Simulation summary

With MACE-MPA-0 (machine-learned potential), we obtain for AuRu$_{2}$Sc$_{3}$ (P4/mmm, tetragonal) a G$_{H}$ of 54.90 GPa, a VRH-averaged elastic modulus E of 142.8 GPa, an elastic constant C$_{11}$ of 228.6 GPa, an elastic constant C$_{12}$ of 66.82 GPa, an elastic constant C$_{13}$ of 80.35 GPa and an elastic constant C$_{33}$ of 167.8 GPa.
With PET-OMAD-S (machine-learned potential), we obtain for Mg2Al3GaGe2N8 (Cm) a G$_{H}$ of 90.43 GPa, a VRH-averaged elastic modulus E of 228.6 GPa, a largest normal-mode wavenumber at the simulation cell's Brillouin-zone center of 798.2 cm⁻¹, a mixing enthalpy with respect to Amm2 MgGa$_{2}$GeN$_{4}$ and Amm2 MgAl$_{2}$GeN$_{4}$ of 0.495 meV per atom, a Hill-averaged Poisson ratio of 0.264 and a longitudinal sound velocity v$_{l}$ (polycrystalline) of 8.207 km s⁻¹.
With PET-OMat-S (machine-learned potential), we obtain for La5Zn4Al (P4/mmm) a G$_{H}$ of 20.99 GPa, a VRH-averaged elastic modulus E of 54.47 GPa, an elastic constant C$_{11}$ of 57.97 GPa, an elastic constant C$_{12}$ of 38.12 GPa, an elastic constant C$_{13}$ of 38.13 GPa and an elastic constant C$_{33}$ of 58.45 GPa.
Calculations on SrNa2SeS (C2/m) with SevenNet-0 (machine-learned potential) yield a G$_{H}$ of 17.35 GPa, a VRH-averaged elastic modulus E of 44.00 GPa, a largest normal-mode wavenumber at the simulation cell's Brillouin-zone center of 215.2 cm⁻¹, a mixing enthalpy with respect to P$\bar{3}$m1 SrNa$_{2}$S$_{2}$ and P$\bar{3}$m1 SrNa$_{2}$Se$_{2}$ of 5.413 meV per atom, a Hill-averaged Poisson ratio of 0.268 and a longitudinal sound velocity v$_{l}$ (polycrystalline) of 4.245 km s⁻¹.